- In-Ga-Zn oxide (amorphous, 3:1:2 metal atomic ratio), O atom (bonded to 2 In and 2 Zn; 2.75 Å from the defect) at an O vacancy holding two H (charge +2; as one H on metal and a hydroxyl; the missing O was bonded to 4 In; nearest metals In at 2.0 Å, In at 2.2 Å, In at 2.3 Å, In at 2.5 Å and Ga at 3.5 Å): r2SCAN (remark: not checked against measurements; a learned potential made the glass; includes a lasting rearrangement of the glass; without the cell's charged background, about 0.2 eV higher per unit of positive charge; with the core hole its sign may differ) O 1s binding energy shift without final-state effects, relative to the O average in the defect-free film 0.55 eV, change in the atom's initial-state O 1s binding energy on introducing the defect 0.22 eV
- amorphous In-Zn oxide (In:Zn = 1:5), O atom (bonded to 4 Zn; to 5 Zn without the defect; 2.96 Å from the defect) at an O vacancy (charge 0; the missing O was bonded to 4 Zn; nearest metals Zn at 1.4 Å, Zn at 1.7 Å, Zn at 2.1 Å, Zn at 2.5 Å and Zn at 3.6 Å): r2SCAN (remark: not checked against measurements; a learned potential made the glass; with the core hole its sign may differ) O 1s binding energy shift without final-state effects, relative to the O average in the defect-free film 0.13 eV, change in the atom's initial-state O 1s binding energy on introducing the defect -0.07 eV
- amorphous Ga<sub>2</sub>O<sub>3</sub> (a-Ga<sub>2</sub>O<sub>3</sub>), O atom (bonded to 3 Ga; 3.80 Å from the defect) at interstitial H (charge -1; as a hydroxyl; nearest metals Ga at 2.4 Å, Ga at 2.5 Å, Ga at 2.5 Å, Ga at 2.6 Å and Ga at 2.9 Å): r2SCAN (remark: not checked against measurements; a learned potential made the glass; metals trap two of the electrons, and in HSE06 such forms are almost never as stable as charge +1; without the cell's charged background, about 0.2 eV higher per unit of positive charge; with the core hole its sign may differ) O 1s binding energy shift without final-state effects, relative to the O average in the defect-free film 0.24 eV, change in the atom's initial-state O 1s binding energy on introducing the defect 0.06 eV
- amorphous In-Ga-Zn oxide (In:Ga:Zn = 2:1:1), O atom (bonded to 1 In and 2 Ga; 3.08 Å from the defect) at an O vacancy (charge 0; the missing O was bonded to 1 In, 1 Ga and 2 Zn; nearest metals In at 1.5 Å, Ga at 1.8 Å, Zn at 1.8 Å, Zn at 2.8 Å and Ga at 3.7 Å): r2SCAN (remark: not checked against measurements; a learned potential made the glass; with the core hole its sign may differ) O 1s binding energy shift without final-state effects, relative to the O average in the defect-free film 0.17 eV, change in the atom's initial-state O 1s binding energy on introducing the defect 0.00 eV